Calculated properties

formula, symmetry, system, theory, result
MgZnGe2O6, R3, -, SevenNet-l3i5 (machine-learned potential), formation energy -1.84 eV per atom
SnPtS4, P-3m1, -1% biaxial strain in the (0001) plane, r²SCAN+rVV10, mean electron effective mass 0.45 electron masses
LuY2N3, Immm, -, MACE-MPA-0 (machine-learned potential), shear modulus (Hill average) 123.3 GPa; Young's modulus (Hill average) 293.8 GPa; Poisson's ratio (Hill average) 0.191; longitudinal speed of sound in a polycrystal 6.520 km/s; transverse speed of sound in a polycrystal 4.029 km/s; elastic Debye temperature 544.1 K
Hf4CN3, C2/m, +1.5% biaxial strain in the (001) plane, optB88-vdW, theoretical band gap 0.00 eV
LaY3Pt4Bi4, Cm, -, PET-OMAD-S (machine-learned potential), bulk modulus 90 GPa
InAlAs2, R3m, at 8 GPa, HSE06@PBE, theoretical smallest direct gap 1.919 eV
Y3Ni13C2, P6/mmm, -, PBE, largest spin moment on one atom 0.350 μB
TaCrN2, Imm2, -, AM05, theoretical band gap 0.00 eV